rhombohedral MgHfO$_3$ (magnesium hafnate) in R-3, #148
functional: MACE-MPA-0 (machine-learned potential)
lowest optical phonon at the zone centre (negative if imaginary): 121.7 cm⁻¹

tetragonal CsRbOsCl$_4$Br$_2$ in I-4m2, #119
functional: DFT-r2SCAN
remark: doubtful: the run may have ended in a false, metastable or unconverged electronic or spin state
lowest optical phonon at the zone centre (negative if imaginary): -146.1 cm⁻¹

ZrCd2 in I41/amd
functional: PET-OMat-S (machine-learned potential)
lowest optical phonon at the zone centre (negative if imaginary): 50.87 cm⁻¹

CdRhCl6 in R-3
functional: SevenNet-0 (machine-learned potential)
lowest optical phonon at the zone centre (negative if imaginary): 48.83 cm⁻¹